With PBEsol on HSE06 geometries, we obtain for a Zn atom occupying an Al lattice site adjacent to an Al-site vacancy (Zn_Al–V_Al) in sapphire (alumina) (charge -2, spin 1, about C1 symmetry, nucleus: Al with 6 O at 1.83 to 1.99 Å, 1.92 Å from the atom with the most spin) an e²qQ/h of ²⁷Al of 3.42 MHz and a local spin population from Voronoi analysis of -0.003 electrons.